DFT results

According to PET-OMat-S (machine-learned potential), Au1 Fe1 In1 Zr1 [P4mm] has a formation energy per atom of -0.2 eV per atom.
According to PBE+D2, Cd1 F2 H2 Zn1 [Cmmm] (remark: doubtful: it includes the strain energy of another functional's geometry) has a formation energy per atom of -0.9 eV per atom.
At the DFT (PBE) level, Hf2 N4 Ru1 Ti1 [Pmmm] shows a formation energy per atom of -1.2 eV per atom.
According to r²SCAN+SOC, Cu3 Pt2 [P63/mmc] (remark: doubtful: it includes the strain energy of another functional's geometry) has a formation energy per atom of 0.3 eV per atom.
According to DFT (PBEsol), Ge1 Si7 Zr4 [C2] has a formation energy per atom of -0.7 eV per atom.
According to DFT (PBE), Ba1 Ni8 Sn2 Zr1 [Cmmm] has a formation energy per atom of -0.2 eV per atom.
According to RPBE, C2 Hf1 Nb1 [P4/mmm] has a formation energy per atom of -0.8 eV per atom.
According to DFT (PBEsol), Al1 Mg1 Na1 O3 [C2/c] has a formation energy per atom of -2.3 eV per atom.